At the scalar-relativistic r2SCAN level, an isolated pair of neutral Ca and Rh atoms (lowest electronic state found, spin-unrestricted) shows a spin-squared expectation value ⟨S²⟩ at 0.25 Å of 0.77, a spin-squared expectation value ⟨S²⟩ at 0.3 Å of 0.75, a spin-squared expectation value ⟨S²⟩ at 0.35 Å of 3.76, a spin-squared expectation value ⟨S²⟩ at 0.4 Å of 3.76, a spin-squared expectation value ⟨S²⟩ at 0.45 Å of 0.75 and a spin-squared expectation value ⟨S²⟩ at 0.5 Å of 0.75. According to ωB97M-V//ωB97X-D3(BJ), gaseous TeF5⁻ (anion of: tellurium pentafluoride) has a lowest-energy spin multiplicity of 1. At the PBE0-D3(BJ)//ωB97X-D3(BJ) level, the gas-phase dissociative electron attachment e⁻ + Sn(NMe2)3 → Sn(NMe2)2⁻ + NMe2 (remark: not checked against measurements) shows a 0 K thermochemical limit for the reaction of 0.31 eV. At the r²SCAN level, the O_i–O_i center in α-quartz SiO2 [P3221, No. 154] (in its lowest form at each charge) (remark: not checked against measurements) shows a (-/2-) CTL above the VBM of 4.29 eV, a pressure coefficient of the (-1/-2) charge transition level with respect to the valence band edge of -35 meV/GPa and a shift per unit pressure of the (-1/-2) trap depth measured from the conduction band edge, EC − ET of 128 meV/GPa. According to GGA-PBEsol, vacancy-mediated boron diffusion on the silicon sublattice in B31 NiSi (path: the lowest for long-range travel along one line) (remark: a rival form or path lies close; not checked against measurements) has a diffusion barrier at -1.5% volume change under isotropic (hydrostatic) strain of 1.042 eV, a diffusion barrier at +1.5% volume change under isotropic (hydrostatic) strain of 0.913 eV, a migration barrier Em (ε_biaxial = -2%, (001) plane) of 0.959 eV, a migration barrier Em (ε_biaxial = +2%, (001) plane) of 0.973 eV, a migration energy at -1% strain under uniaxial stress along [100] of 1.023 eV and a migration energy at +1% strain under uniaxial stress along [100] of 0.927 eV. According to LAK on r2SCAN geometries, an O atom (bonded to 1 In and 2 Zn; 3.72 Å from the defect) at interstitial H (charge -1; as a hydroxyl; nearest metals Zn at 2.2 Å, In at 2.6 Å, Ga at 2.6 Å, In at 2.7 Å and In at 2.8 Å) in a-InGaZnO4 model prepared by cooling at 3 K/ps (remark: such values missed their lab check; a learned potential made the glass; metals trap two of the electrons, and in HSE06 such forms are almost never as stable as charge +1; includes a lasting rearrangement of the glass) has a NQCC C_Q for ¹⁷O of -4.36 MHz. According to r2SCAN+rVV10 on rescaled r2SCAN geometries, O trapped at a vacancy of Al in RuAl [Pm-3m] (O next to 2 Al and 2 Ru, one Ru atom moved from its own site to a site of Al, including the vacancy's formation, O taken from H2O with release of H2, removed Al referred to the pure element) (remark: not checked against measurements) has an energy of solution ΔE_sol (ZPE not included) of 4.53 eV and an energy of solution corrected for zero-point vibrations using r2SCAN frequencies of 4.29 eV. According to scalar-relativistic r2SCAN, a single gas-phase pair of neutral Fe and Nb atoms (lowest electronic state found, head-on collision, by centre-of-mass energy) (remark: not checked against measurements) has an internuclear separation at closest approach for E = 1 eV of 1.531 angstrom, an internuclear separation at closest approach for E = 3 eV of 1.472 angstrom, an internuclear separation at closest approach for E = 10 eV of 1.355 angstrom, an internuclear separation at closest approach for E = 30 eV of 1.198 angstrom, an internuclear separation at closest approach for E = 100 eV of 0.988 angstrom and an internuclear separation at closest approach for E = 300 eV of 0.793 angstrom.